1. CdZnSeTe [#25]: DFT-PBEsol average electron effective mass 0.06 m_0
2. InSc2N3 [#164]: DFT (LDA) average electron effective mass 0.51 m_0
3. Zn2Mg2OF6 [#59]: DFT-PBEsol average electron effective mass 0.45 m_0
4. Ta2O5 [#55]: DFT (LDA) average electron effective mass 0.65 m_0
5. AuCs [#221], -0.75% strain applied along the [111] axis: DFT-r2SCAN average electron effective mass 0.22 m_0
6. GeSiO4 [#3]: DFT-PBEsol average electron effective mass 0.51 m_0
7. CrAuS2 [#166]: DFT-r2SCAN average electron effective mass 0.55 m_0
8. GeSi2N4 [#6], -3% strain along the [001] axis, no transverse cell relaxation: DFT-PBE average electron effective mass 0.41 m_0
9. SrGeO3 [#155], at 10 GPa: DFT-PBE average electron effective mass 0.37 m_0
10. 8H-ZnS [#186], at 6 GPa: DFT (LDA) average electron effective mass 0.18 m_0; vs experiment: ZnS (phase not stated) at ambient pressure: electron mass = 0.27 m_e
11. Al2YLuO6 [#155]: DFT-r2SCAN average electron effective mass 1.14 m_0
12. RbCuTiN2 [P-4m2]: DFT-PBEsol average electron effective mass 0.42 m_0